trigonal In6P3As2Sb (P3m1) by DFT-PBEsol => lattice parameter a 4.280 Å, lattice parameter c 21.04 Å, density 5.241 g cm⁻³, mean NN distance 2.588 Å, shortest P–X distance (X in the first shell) 2.533 Å, distance from phosphorus to the furthest atom in its first coordination sphere 2.593 Å